First-principles data

* cubic K2LuAuI6 (space group Fm-3m): PET-OMat-S (machine-learned potential) (remark: without LO-TO splitting) ω_max(Γ) 132 cm-1
* orthorhombic HgCrSbO4 (space group Pnma): r2SCAN magnetization M 0.00 μB per atom
* trigonal BAlP2 (space group P3m1): PBE Hill-averaged shear modulus GH 71.39 GPa, Hill Young's modulus EH 173.9 GPa, c11 193.0 GPa, c12 45.46 GPa, c13 42.52 GPa
* metallic silver, at p = 9 GPa: SCC-DFTB (tight binding) density of states N(E) averaged over approximately EF ± 0.2 eV 0.315 states/eV per atom, mean Fermi speed 12.14 10⁵ m/s